Calculated properties

r2SCAN meta-GGA predicts that rocksalt AsSn in Fm3̄m has a calculated density of 6.77 g/cm^3, a ΔE vs. competing phases of 29 meV/atom, a cohesive energy per atom of 3.11 eV/atom and an electronic density of states at the Fermi level N(EF) of 0.31 per eV per atom.

r2SCAN+rVV10 predicts that Cl₆Cs₂HgSb in Fm3̄m has a calculated density of 4.14 g/cm^3, a ΔE vs. competing phases of 76 meV/atom, a cohesive energy per atom of 2.80 eV/atom and an electronic density of states at the Fermi level N(EF) of 0.21 per eV per atom.

r2SCAN+rVV10 predicts that Bi₃Rb₂Tl in P3̄m1 has a calculated density of 6.75 g/cm^3, a ΔE vs. competing phases of 56 meV/atom, a cohesive energy per atom of 2.25 eV/atom and an electronic density of states at the Fermi level N(EF) of 0.034 per eV per atom.

r2SCAN meta-GGA gives LaRhO3 in Pnma a calculated density of 7.68 g/cm^3 and a cohesive energy per atom of 5.96 eV/atom. Measurements on it find a density of 7.866 g/cm³ (perovskite, from unit-cell volume).

r2SCAN meta-GGA gives Ca₂CuP₃Zn₂ in P6₃/mmc a calculated density of 4.08 g/cm^3, a ΔE vs. competing phases of -1 meV/atom and a cohesive energy per atom of 3.56 eV/atom.

r2SCAN+rVV10 gives Ge₄MgSn₃Te₈ in R3m a calculated density of 6.16 g/cm^3, a ΔE vs. competing phases of 45 meV/atom and a cohesive energy per atom of 3.25 eV/atom.

r2SCAN+rVV10 gives ordered YSe₀.₇₅S₀.₂₅ in I4/mmm a calculated density of 5.64 g/cm^3, a ΔE vs. competing phases of 19 meV/atom, a cohesive energy per atom of 5.66 eV/atom and an electronic density of states at the Fermi level N(EF) of 0.45 per eV per atom.

r2SCAN meta-GGA gives GeTe₂Tl in P2₁/c a calculated density of 5.96 g/cm^3, a ΔE vs. competing phases of 8 meV/atom and a cohesive energy per atom of 2.83 eV/atom.

r2SCAN meta-GGA gives ordered ScSe₀.₅S₀.₅ in R3̄m a calculated density of 4.38 g/cm^3, a ΔE vs. competing phases of 41 meV/atom and an electronic density of states at the Fermi level N(EF) of 0.48 per eV per atom.

r2SCAN meta-GGA gives AsCuLuO in P4/nmm a calculated density of 8.69 g/cm^3, a ΔE vs. competing phases of 49 meV/atom, a cohesive energy per atom of 5.33 eV/atom and an electronic density of states at the Fermi level N(EF) of 0.35 per eV per atom.

r2SCAN meta-GGA predicts that KNZn in P6₃/mmc has a calculated density of 4.00 g/cm^3, a ΔE vs. competing phases of 116 meV/atom and a cohesive energy per atom of 2.40 eV/atom.

r2SCAN meta-GGA predicts that Ir₂O₆Y in P3̄1m has a calculated density of 8.43 g/cm^3, a ΔE vs. competing phases of 70 meV/atom and a cohesive energy per atom of 5.59 eV/atom.